DFT results

HSE06 predicts that K3Na3(NO2)Br5 in Cm has a computed band gap E_g of 4.71 eV.

HSE06+D3 predicts that Sb2S2BrCl in Pmc2_1 has a computed band gap E_g of 2.28 eV.